According to ωB97X-D3(BJ), the transition state of the gas-phase ligand exchange WH2(O)F2 + BH3 → WH3(O)F + BH2F (singlet path, step 2 of 2) has a d(B–F) for the bond formed by the reaction of 1.50 Å and a Mayer bond order of the B–F bond formed in the reaction of 0.70.